Computed values

Compound	Case	Method	Ga-In distance in the product between the atoms that were meant to bond [Å]
H-passivated InN(0001)	reaction GaH(g) + H* → GaH2* (insertion in a surface bond) at a surface In atom, fractional H surface coverage 0.75, slab supercell with 1.30 nm² surface area per side	r²SCAN+rVV10	2.92